1. one Br atom on free-standing graphene with a six-atom hole (one ring) whose 6 rim atoms are replaced by N: rev-vdW-DF2 on r2SCAN+rVV10 geometries (remark: barely checked against measurements) BE at the most stable site (vs. gas-phase atom, positive if bound) 0.61 eV, energy relative to ½ Br2 (at its deepest site) 0.62 eV
2. In on free-standing 1L h-BN with a V_B under +2% biaxial strain (tensile): r2SCAN+rVV10 (remark: this method missed its lab check) E_sheet + E_free atom − E_sheet+atom at the most stable site 5.96 eV, relative energy of the permeation transition state (reference: isolated atom) -5.25 eV, E_f at the lowest-energy site (μ_In = bulk In) -3.32 eV, energy of the penetration transition state referenced to bulk In -2.61 eV
3. one silver atom on free-standing monolayer 1H-MoS₂ with a vacancy of one molybdenum and all its six sulfur neighbours: r2SCAN+rVV10 (remark: this method missed its lab check; the empty opening is metastable) E_sheet + E_free atom − E_sheet+atom at the most stable site 4.69 eV, E_f at the lowest-energy site (μ_Ag = bulk Ag) -1.52 eV, energy of the lowest-energy site referenced to the adatom on the pristine sheet -3.82 eV
4. one Ru atom on free-standing pristine monolayer 1H-MoS2: HSE06+rVV10 on r2SCAN+rVV10 geometries (remark: the same calculation in r2SCAN+rVV10 missed its lab check) E_sheet + E_free atom − E_sheet+atom at the most stable site 2.49 eV, relative energy of the permeation transition state (reference: isolated atom) 0.49 eV
5. single Sr atom on freestanding pristine monolayer 1H-MoS₂: r2SCAN+rVV10 (remark: this method missed its lab check) E_sheet + E_free atom − E_sheet+atom at the most stable site 1.73 eV, relative energy of the permeation transition state (reference: isolated atom) 6.13 eV, E_f at the lowest-energy site (μ_Sr = bulk Sr) 0.25 eV, energy of the penetration transition state referenced to bulk Sr 8.10 eV
6. cubic Al (aluminium) (space group Fm3̄m, #225), Ru_Al–Ru_Al defect pair, 108-site supercell: r2SCAN (remark: this method missed its lab check on indium's pairs in Cu and Ag; the interaction reaches far, so further shells and periodic images may matter; may not be converged with the k-mesh) E_b of the most stable configuration found (E_b > 0 for attraction) 0.086 eV
7. one In atom on free-standing monolayer 1T-ZrS2 with two S vacancies, one in each face and as close as they can be: HSE06+rVV10 on r2SCAN+rVV10 geometries (remark: the same calculation in r2SCAN+rVV10 missed its lab check; the empty opening is metastable) E_sheet + E_free atom − E_sheet+atom at the most stable site 2.31 eV, relative energy of the permeation transition state (reference: isolated atom) -1.23 eV, energy of the lowest-energy site referenced to the adatom on the pristine sheet 0.11 eV, transition-state energy for passing through the sheet, relative to an adatom on the pristine sheet 1.19 eV
8. single Mn adatom on a free-standing pristine 1T-HfS₂ monolayer: RPBE on r2SCAN+rVV10 geometries (remark: the same calculation in r2SCAN+rVV10 missed its lab check; may not be converged) E_sheet + E_free atom − E_sheet+atom at the most stable site 2.03 eV, relative energy of the permeation transition state (reference: isolated atom) 0.72 eV